First-principles data

## HfVO4 (space group Pca2_1), temperature: 300
Boltzmann equation in r2SCAN+U results
remark: without scattering by spins
mean lattice thermal conductivity in r2SCAN+U at 300 K: 2.90 W/(m K)
lattice thermal conductivity in its worst direction at 300 K by the Boltzmann equation in r2SCAN+U: 2.50 W/(m K)
ratio of the best direction's lattice thermal conductivity to the worst's at 300 K by the Boltzmann equation in r2SCAN+U: 1.33

## VSiO3 (space group R-3), temperature: 300
Boltzmann equation in r2SCAN+U results
remark: without scattering by spins
mean lattice thermal conductivity in r2SCAN+U at 300 K: 32.5 W/(m K)
lattice thermal conductivity in its worst direction at 300 K by the Boltzmann equation in r2SCAN+U: 31.33 W/(m K)
ratio of the best direction's lattice thermal conductivity to the worst's at 300 K by the Boltzmann equation in r2SCAN+U: 1.05